First-principles data

Calculations on a Ni substitutional on Se (site 2 of 2) in 3R-indium(II) selenide (substituted fraction x = 1/14) with r²SCAN+rVV10 yield a lattice constant a of 3.997 Å, a lattice constant c of 24.36 Å, a mean distance from the doped site to its 3 nearest neighbours of 2.570 Å and a change in volume per atom of -4.758 %. Calculations on fluorite-type Sn2Pt [Fm-3m] with HSE06 yield a density of states within about 0.4 eV of the Fermi level of 0.262 states/eV per atom.